First-principles data

one fluorine atom introduced into the amorphous Ta50Si20N30 structure, in one cell, at the highest saddle of the easiest endless path, with nearby atoms Ta 2.11, Ta 2.17, N 2.31, N 2.37, Ta 2.40, Ta 2.48, Ta 2.65 Å away by r2SCAN (remark: a learned potential made the glass) → Bader effective charge of F -0.82 e, rough estimate of the partial volume of fluorine 12.8 Å3, max. host atom displacement (N moves most) 0.60 Å
clean (0001) surface of β-Si3N4, F atom (in C4F5; bonded to C, and to Si of the surface) of reacted octafluorocyclobutane (split into C4F5 (on N and Si) and 3 × F (on Si)), adsorbate coverage of 0.67 per nm² by r2SCAN on r2SCAN+rVV10 geometries (remark: the surface is metastable, as it has a lower form; other products may be lower) → ground-state partial charge on F from Bader analysis -0.71 e, Bader charge on F in the core-hole state, including the charge of the hole -0.03 e, Bader electrons gained by the adsorbate upon core-hole creation (overestimates the charge transfer) 0.19
Cl–Si(100)(2×1) with one Si–Cl bond per dimer atom, F atom (in F5Ta; bonded to Ta; F-Ta 1.87 Å; one of 3 alike) of reacted TaF5 (turned into ClF5Ta (with Cl from the slab, on Si)), adsorbate coverage of 0.85 per nm² by r2SCAN on r2SCAN+rVV10 geometries (remark: other products may be lower) → ground-state partial charge on F from Bader analysis -0.64 e, Bader charge on F in the core-hole state, including the charge of the hole 0.05 e, Bader electrons gained by the adsorbate upon core-hole creation (overestimates the charge transfer) 0.19
hydroxylated anatase TiO2(001) surface (4.7 terminal OH/nm²), F atom (bonded to Xe, and to Ti of the surface) of intact adsorbed XeF2, adsorbate coverage of 0.78 per nm² by r2SCAN on r2SCAN+rVV10 geometries (remark: the real surface's full reconstruction is left out; at best metastable, as a reacted form is lower) → ground-state partial charge on F from Bader analysis -0.61 e
SnO2(110) (rutile, fluorinated, 4.7 terminal F nm⁻² + 4.7 bridging F nm⁻²), surface F atom (bonded to Mo of the adsorbate; 0.9 Å above the adsorbate-free surface's top heavy atom) beside reacted MoO2Cl2 (turned into Cl2FMoO2 (with F from the slab, on F and Sn)), adsorbate coverage of 0.78 per nm² by r2SCAN on r2SCAN+rVV10 geometries (remark: other products may be lower) → ground-state partial charge on F from Bader analysis -0.63 e, Bader charge on F in the core-hole state, including the charge of the hole 0.02 e
an extra F atom in amorphous Ru37Ta37N26, in one cell, at the most stable site, with nearby atoms Ta 2.11, Ta 2.20, Ta 2.23, N 2.31, Ta 2.69 Å away by r2SCAN (remark: a learned potential made the glass) → Bader effective charge of F -0.80 e, rough estimate of the partial volume of fluorine 8.2 Å3, max. host atom displacement (Ta moves most) 0.62 Å
aminated monoclinic HfO2(001), with 3.8 bridging NH2 and 3.8 bridging OH per nm², F atom (bonded to B, and to Hf of the surface) of intact adsorbed BF3, coverage 0.95 per nm² by r2SCAN on r2SCAN+rVV10 geometries (remark: the surface is metastable, as it has a lower form) → ground-state partial charge on F from Bader analysis -0.84 e, Bader charge on F in the core-hole state, including the charge of the hole -0.04 e, Bader electrons gained by the adsorbate upon core-hole creation (overestimates the charge transfer) 0.15
bare (111) face of Cu2O, F atom (bonded to Cu of the surface; one of 2 alike) of reacted NF3 (split into NO (with O from the slab, with no bond to the surface) and 3 × F (on Cu)), adsorbate coverage of 0.81 per nm² by r2SCAN on r2SCAN+rVV10 geometries (remark: another termination may be more stable; the surface is metastable, as it has a lower form; includes a rearrangement of the slab; other products may be lower; less sure, as electrons probably drifted into a level that the hole pulls down) → Bader charge on F in the core-hole state, including the charge of the hole 0.00 e, Bader electrons gained by the adsorbate upon core-hole creation (overestimates the charge transfer) 0.36